Simulation summary

Task: estimate the r²SCAN result for CuGeC in P3.
Answer: cell volume per atom 15.3 Å³ per atom

Task: estimate the r²SCAN result for NaCdP in P4/nmm.
Answer: cell volume per atom 22.1 Å³ per atom